Calculated properties

Task: estimate the r2SCAN result for an O atom (bonded to 1 Ga and 2 Zn; 3.77 Å from the defect) at an O vacancy holding one H (charge +1; as H on metal; the missing O was bonded to 2 In and 1 Zn; nearest metals In at 2.1 Å, In at 2.1 Å, Zn at 2.7 Å, Zn at 3.6 Å and Zn at 3.6 Å) in low-density amorphous InGaZnO₄ (5.53 g/cm³) (remark: not checked against measurements; a learned potential made the glass; without the cell's charged background, about 0.2 eV higher per unit of positive charge; with the core hole its sign may differ).
Answer: initial-state O 1s binding-energy shift (relative to its element's mean in the defect-free film) 0.24 eV and initial-state O 1s binding-energy shift (relative to the same atom without the defect) 0.27 eV